DFT results

| crystal | space group | functional | magnetic moment per atom [Bohr magnetons per atom] |
|---|---|---|---|
| palladium tin germanide PdSnGe | P21/m | r²SCAN | 0.00 |
| iron titanium oxide Fe2Ti8O19 | Amm2 | r²SCAN+U | 0.00 |